* Ta5Te4 (I4/m, tetragonal): LDA (remark: doubtful: it includes the strain energy of another functional's geometry) heat of formation -0.19 eV per atom
* In4PdPt2 (R-3m, rhombohedral): PBEsol heat of formation -0.42 eV per atom
* Ag2SiS3 (P21/c, monoclinic): r²SCAN heat of formation -0.49 eV per atom
* ordered Hf1.5Ti0.5BiP (P3m1, trigonal): LDA heat of formation -0.92 eV per atom
* Zn4YSr3 (P4/mmm, tetragonal): r2SCAN+D3(BJ)-ATM heat of formation -0.21 eV per atom
* SnCuAg (F-43m, cubic): PET-MAD-S 1.6 (machine-learned potential) heat of formation 0.10 eV per atom
* PdGeBi (C2/m, monoclinic): r2SCAN+rVV10 (remark: doubtful: it includes the strain energy of another functional's geometry) heat of formation -0.18 eV per atom
* CsRbLi2SiO4 (P-1): r²SCAN heat of formation -2.43 eV per atom
* Hf3RhPd2Al3 (P-62m): PET-OMAD-S (machine-learned potential) heat of formation -0.78 eV per atom
* Sc3RuGa2Zn3 (P-62m): HSE06 heat of formation -0.46 eV per atom
* Pd7SnP2Te2 (I4/mmm): TM (remark: doubtful: it includes the strain energy of another functional's geometry) heat of formation -0.43 eV per atom
* KOsOBr4 (C2/m): rVV10 heat of formation -1.09 eV per atom